Simulation summary

| formula | space group | case | method | remark | result | observed |
|---|---|---|---|---|---|---|
| Cu3Co2 | C2/m, No. 12 | - | r²SCAN+rVV10 | - | D(E) averaged from about 0.4 eV below to about 0.4 eV above EF 0.704 states/eV per atom; spin polarization ratio near the Fermi energy -59.41 %; maximum spin magnetic moment on a single atom 1.869 Bohr magnetons | - |
| Ir2Ru3Cu3 | P-3m1, No. 164 | - | PET-OMat-S (machine-learned potential) | - | E_f 0.11 eV per atom | - |
| AlGaBaSe4 | P4/nbm, No. 125 | - | r2SCAN meta-GGA | - | E_f -1.40 eV per atom | - |
| AgCd2GaO4 | Aem2 | - | DFT (PBEsol) | - | computed E_gap 0.00 eV | - |
| SnPdAuAg(110) surface | F-43m, No. 216 | thickness t = 9.2 Å | HISS | - | vacuum work function 4.52 eV | - |
| Ga4In3As7 | R3, No. 146 | neutral As monovacancy (VAs) (site 1 of 3), simulation box of 28 atoms | HSE06 hybrid DFT | - | computed largest energy gap near the Fermi level 0.719 eV; computed energy separation between the highest filled and lowest empty states 0.000 eV | - |
| Zn4CdO5 | I-4, No. 82 | - | r²SCAN+D4 | - | atomic volume 12.5 Å³/atom | - |
| AlPdRhZr(100) surface | I-4m2, No. 119 | thickness t = 4.1 Å | DFT (PBEsol) | - | computed E_gap 0.00 eV | - |
| barium titanium oxide(001) surface | P21/m, No. 11 | thickness t = 18.9 Å | DFT (PBEsol) | - | CBM depth below vacuum 1.58 eV | BaTiO3 (P4mm): electron affinity 3.82 eV |
| GaFe7N2 | Fm-3m, No. 225 | - | r²SCAN+rVV10 | - | D(E) averaged from about 0.4 eV below to about 0.4 eV above EF 0.676 states/eV per atom; spin polarization ratio near the Fermi energy -69.04 %; maximum spin magnetic moment on a single atom 3.146 Bohr magnetons | - |
| AlCu6Co(11-20) surface | R-3m, No. 166 | thickness t = 6.0 Å | HSE06 hybrid DFT | - | magnetic moment 0.24 μB per atom | - |
| Cd2Pb4Se5Te | P-3m1, No. 164 | - | optB88-vdW | - | electron effective mass 0.16 m_e | - |
| Si3GeS4 | C2, No. 5 | - | HSE06+D3 | - | atomic volume 24.9 Å³/atom | - |
| CdFr2Se2 | Ibam, No. 72 | neutral H at an interstitial site (H_i), simulation box of 30 atoms | v2-sregTM | - | net spin magnetic moment per cell 1 Bohr magnetons | - |
| Ag2AuPt(110) surface | Pmm2, No. 25 | thickness t = 9.2 Å | r2SCAN meta-GGA | - | average nearest-neighbor distance ⟨dNN⟩ 2.799 angstrom; extent of the slab's atomic coordinates along the surface normal 7.205 angstrom; minimum distance between any two atoms 2.711 angstrom | - |
| Sn3GaAg4Sr2 | C222, No. 21 | In at the Sn position (InSn) (4-fold site), 1 of 9 replaced | HSE06 hybrid DFT | - | D(E) averaged from about 0.4 eV below to about 0.4 eV above EF 0.389 states/eV per atom | - |
| W3TaS4Se4 | Pmm2, No. 25 | neutral antisite Se on the S sublattice (SeS) (next to 1 Ta and 2 W), simulation box of 24 atoms | rev-vdW-DF2 | - | D(E) averaged from about 0.4 eV below to about 0.4 eV above EF 0.321 states/eV per atom | - |
| GaIr3Sc2(10-10) surface | P-3m1, No. 164 | thickness t = 11.5 Å | DFT (PBEsol) | - | γ_surf 2.34 J/m^2 | - |
| Ta2NbWS8 | P-6m2 | neutral Nb-on-Ta antisite, 36-atom cell | r2SCAN meta-GGA | - | D(E) averaged from about 0.4 eV below to about 0.4 eV above EF 0.489 states/eV per atom | - |
| GaZr2Hf2Si | C2, No. 5 | - | r2SCAN meta-GGA | - | Zr–neighbour distance averaged over the 15 closest atoms 3.221 angstrom; Hf–neighbour distance averaged over the 15 closest atoms 3.220 angstrom | - |
| Ag6Cu2Pd | Immm, No. 71 | - | DFT (PBEsol) | - | D(E) averaged from about 0.4 eV below to about 0.4 eV above EF 0.272 states/eV per atom; enthalpy of mixing ΔH_mix from the I4/mmm end members PdCu8 and PdAg8 56.17 meV per atom | - |
| Sb2Se2Te | R3m | Si substituting for Te, 1 in 7 | MACE-MPA-0 (machine-learned potential) | doubtful: it includes the strain energy of another functional's geometry | substitution energy E_sub 1.74 eV | - |
| chromium antimony triselenide | Pnma, No. 62 | Ni at the Cr position (NiCr), 1 of 8 replaced | DFT (PBEsol) | - | net spin magnetic moment per cell 19.99 Bohr magnetons; maximum spin magnetic moment on a single atom 2.851 Bohr magnetons | - |
| AgAuMgSr(11-20) surface | R3m, No. 160 | thickness t = 11.7 Å | r2SCAN meta-GGA | - | vacuum work function 3.41 eV | - |
| ZrSc6S8 | Fm-3m, No. 225 | neutral antisite Zr on the Sc sublattice (ZrSc), simulation box of 30 atoms | MS0 | - | D(E) averaged from about 0.4 eV below to about 0.4 eV above EF 0.468 states/eV per atom | - |
| AuCaSr2(010) surface | Pnma, No. 62 | thickness t = 20.6 Å | v2-sregTM | - | vacuum work function 2.65 eV | - |
| Sn2VTiS8 | P2/m, No. 10 | - | rVV10 | without LO-TO splitting | top zone-centre optical mode 314 cm^-1 | - |
| AlGaIn6N8 | Pm, No. 6 | neutral N monovacancy (VN) (site 8 of 8), simulation box of 32 atoms | DFT (PBEsol) | doubtful | net spin magnetic moment per cell 0.001 Bohr magnetons; maximum spin magnetic moment on a single atom 0.000 Bohr magnetons | - |
| Co3Fe4(001) surface | I4/mmm, No. 139 | thickness t = 9.8 Å | r2SCAN meta-GGA | - | magnetic moment 2.58 μB per atom | - |
| GaZnMg14 | P-6m2, No. 187 | - | r2SCAN meta-GGA | - | D(E) averaged from about 0.4 eV below to about 0.4 eV above EF 0.340 states/eV per atom | - |
| ZrTl2Se3(010) surface | P21/m, No. 11 | thickness t = 8.0 Å | HSE06 hybrid DFT | - | computed Eg^dir 2.648 eV | - |
| rubidium hexafluorohafnate(11-20) surface | P-3m1, No. 164 | thickness t = 12.2 Å | OFR2 | - | ionisation energy 7.87 eV | - |